| Formula | Symmetry | System | Functional | Remark | Result |
|---|---|---|---|---|---|
| trigonal Pd2Zn3 | P-3m1, No. 164 | - | rMS-RPBEl | - | density of states within about 0.2 eV of the Fermi level 0.374 states/eV per atom |
| rhombohedral Ag2As3CuSr3 | R32, No. 155 | - | PBEsol+D3(BJ) | - | density of states within about 0.2 eV of the Fermi level 0.191 states/eV per atom |
| orthorhombic AuRu2Sc3 | Cmmm, No. 65 | - | WC | - | density of states within about 0.2 eV of the Fermi level 0.315 states/eV per atom |
| Pt2Mo-type Ni2V | - | +1% uniaxial strain along [001] | r2SCAN+rVV10 | - | density of states within about 0.2 eV of the Fermi level 0.806 states/eV per atom; mean Fermi velocity 3.627 10⁵ m/s; energy relative to the unstrained cell 0.929 meV/atom; uniaxial stress, positive in tension 2.721 GPa |
| monoclinic CrNi2Pt2 | C2/m, No. 12 | - | PBEsol+SOC | not the ground state | density of states within about 0.2 eV of the Fermi level 1.475 states/eV per atom; largest spin moment on one atom 1.807 μB; largest orbital moment on one atom, in size 0.039 μB |
| tetragonal Pd3Zn | I4/mmm, No. 139 | - | r2SCAN+SOC | - | density of states within about 0.2 eV of the Fermi level 0.703 states/eV per atom; mean Fermi velocity 2.882 10⁵ m/s |
| tetragonal PtY2Zn | P4/mmm, No. 123 | - | PBEsol | - | density of states within about 0.2 eV of the Fermi level 0.568 states/eV per atom; mean Fermi velocity 5.000 10⁵ m/s; shear modulus (Hill average) 39.30 GPa; Young's modulus (Hill average) 102.6 GPa; elastic constant C11 139.3 GPa; elastic constant C12 72.81 GPa |
| monoclinic AlAsB3N3 | Pm, No. 6 | - | r²SCAN | - | density of states within about 0.2 eV of the Fermi level 0.127 states/eV per atom |